Cr incorporated on the B sublattice in cubic boron arsenide [F-43m, cubic] (energetically preferred configuration in each charge state) was studied in HSE06 hybrid DFT (remark: a charge isn't stable at this strain; not checked against measurements), where its change in defect formation energy at +2% biaxial strain in the (001) plane, most favorable orientation, charge state +1, Fermi level at the VBM equals -262 meV.